DFT results

According to r²SCAN+rVV10, NH2 adsorbed on hydroxylated monoclinic HfO2(001), with 7.6 bridging OH per nm² (coverage 0.95 per nm², intact) (remark: not checked against measurements) has an Ead (negative values indicate attraction to the surface) of -1.04 eV.

At the ωB97M-V//ωB97X-D3(BJ) level, gaseous Ta(vinyl)Cl3 (name: trichloro(vinyl)tantalum) (remark: not checked against measurements) shows an adiabatic ionisation energy of 6.88 eV.